Calculated properties

At the r²SCAN level, gallium incorporated on the zinc sublattice (next to 4 S) in S$_{3}$Se$_{2}$Zn$_{5}$ (space group I-4m2, No. 119) (1 in every 25 substituted) (remark: doubtful: the moment doesn't fit the electron count, so bands are partly filled on this k-mesh) shows a net spin moment of the cell of 0.750 μB and a largest spin moment on one atom of 0.175 μB.
At the PBE+D3(BJ) level, a neutral aluminum monovacancy (site 1 of 2) in AlGaInN$_{3}$ (space group P3m1, No. 156) (supercell size: 36 atoms) (remark: doubtful: the moment doesn't fit the electron count, so bands are partly filled on this k-mesh) shows a net spin moment of the cell of 2.84 μB and a largest spin moment on one atom of 0.680 μB.
At the GGA-PBE level, a neutral silicon monovacancy in O$_{4}$SiSn (space group Cmmm, No. 65) (supercell size: 24 atoms) shows a net spin moment of the cell of 3.981 μB and a largest spin moment on one atom of 0.477 μB.
At the mBJ level, a neutral arsenic monovacancy (site 3 of 3) in Al$_{6}$As$_{3}$PSb$_{2}$ (space group Cm, No. 8) (supercell size: 36 atoms) (remark: doubtful) shows a net spin moment of the cell of 1 μB.
At the GGA-PBE level, copper incorporated on the iron sublattice in L12 FeNi$_{3}$ (space group Pm-3m, No. 221) (1 in every 8 substituted) (remark: doubtful) shows a net spin moment of the cell of 34.54 μB.
According to r²SCAN, a neutral Cu interstitial in CaZnF4 (space group C2/c) (24-atom cell) has a net spin moment of the cell of 1 μB and a largest spin moment on one atom of 0.212 μB.
At the GGA-PBE level, nitrogen incorporated on the oxygen sublattice (next to 1 Hf and 2 Ti) in HfO$_{4}$Ti (space group I-4m2, No. 119) (1 in every 20 substituted) shows a net spin moment of the cell of 1 μB and a largest spin moment on one atom of 0.553 μB.
According to r²SCAN, a neutral Mg vacancy (site 2 of 2) in Mg2GeSiN4 (space group I-4) (40-atom cell) has a net spin moment of the cell of 2 μB and a largest spin moment on one atom of 0.298 μB.
At the GGA-PBEsol level, a neutral aluminum monovacancy in AlInO$_{3}$ (space group R3c, No. 161) (supercell size: 40 atoms) shows a net spin moment of the cell of 2.999 μB and a largest spin moment on one atom of 0.303 μB.
According to LDA, neutral antisite niobium on the yttrium sublattice (site 2 of 2) in NbO$_{8}$TaY$_{2}$ (space group C2, No. 5) (supercell size: 24 atoms) has a net spin moment of the cell of 1.975 μB and a largest spin moment on one atom of 0.896 μB.
At the GGA-PBE level, neutral antisite magnesium on the chromium sublattice in spinel Cr$_{2}$MgO$_{4}$ (supercell size: 28 atoms) (remark: not the ground state) shows a net spin moment of the cell of 20 μB and a largest spin moment on one atom of 2.389 μB.
According to GGA-PBE, a neutral S vacancy (site 2 of 2) in Pb4S2SeTe (space group R3m) (under -2% of biaxial strain in the (0001) plane, 32-atom cell) (remark: doubtful) has a net spin moment of the cell of 0.146 μB and a largest spin moment on one atom of 0.013 μB.